Simulation summary

hexagonal Lu-Hf compound LuHf5 (P-62m, hexagonal); r2SCAN; ρ 12.79 g/cm³; formation energy ΔEcp relative to the most competing phases 18 meV atom⁻¹; cohesive energy 6.01 eV per atom; DOS at the Fermi level 0.62 per eV per atom
alpha-manganese(III) oxyhydroxide; r2SCAN+rVV10; ρ 4.23 g/cm³; formation energy ΔEcp relative to the most competing phases 6 meV atom⁻¹; cohesive energy 4.62 eV per atom; vs lab value: density 4.172 g/cm³ (groutite, calculated from lattice constants, X-ray cell)
Ba2SiSe4 (P21/m); PBE; ρ 4.68 g/cm³; formation energy ΔEcp relative to the most competing phases -92 meV atom⁻¹; cohesive energy 4.17 eV per atom; vs lab value: density 4.9 g/cm³ (monoclinic, calculated from X-ray cell)
monoclinic gadolinium lutetium sulfide (GdLu3S6) (P21/m, monoclinic); PBE; ρ 6.47 g/cm³; formation energy ΔEcp relative to the most competing phases 5 meV atom⁻¹; cohesive energy 5.50 eV per atom